Computed values

Formula; Symmetry; System; Functional; Result
YAg; Pm-3m; (111) surface; GGA-PBE; surface energy 1.1 J m⁻²
Au₃In₂Bi; Cmcm, No. 63; -; r2SCAN+rVV10; average volume per atom 22 Å³ per atom
Ca2SiSe4; Pnma; -; an estimate of Eu²⁺'s light (r2SCAN+U ΔSCF and a learned potential's force constants, scaled to measurement); predicted 5d → 4f emission energy Eem of Eu²⁺ 1.89 eV
CaZr(BO₃)₂; R-3, No. 148; -; r²SCAN; "calculated density 3.64 g/cc; E_compound − E_competing phases 9 meV per atom; crystal binding energy relative to isolated atoms 6.89 eV per atom"
NaBaH3; Pm-3m; -; r2SCAN+U ΔSCF, scaled to measurement; "position of the lowest-energy 4f-5d absorption band of Eu(II) 2.49 eV; photon energy of the Eu²⁺ 5d–4f luminescence 1.52 eV"
Be ZIF with Br at position 2 and N at 4 and 5; -; -; r2SCAN-D4; "bulk modulus B 17.9 GPa; maximum inscribed sphere diameter 8.35 angstrom"
K at the Al site of silica chabazite containing 0 Ge; -; -; PBE-D4; "N₂ binding energy 27.1 kJ/mol; CO₂ binding energy 42.5 kJ/mol; pore limiting diameter 3.3 angstrom"
Si-polar (111) 3C-SiC with a 2:1 mixed monolayer of H and NH₂; -; -; LDA; "reaction energy for surface grafting -0.158 eV per site; Eea 3.62 eV"